We ran GGA-PBEsol on the titanium indium nitride TiIn3N4 in Pm-3m (remark: doubtful: it includes the strain energy of another functional's geometry) and found that its ΔH_f is -0.33 eV atom⁻¹.
When Zr3GeO8 in Amm2 (on the lattice of Zr3HfO8) is calculated with GGA-PBEsol, the electron effective mass m* is 0.68 m_0.
When GeSnS3Se in P3m1 is calculated with GGA-PBE, the computed electronic band gap is 0.00 eV.
When Pt4S3Se3Te2 in Pm (+4.5% uniaxial strain along [100]) is calculated with LDA, the D(E) averaged from about 0.4 eV below to about 0.4 eV above E_F is 0.265 states/eV per atom.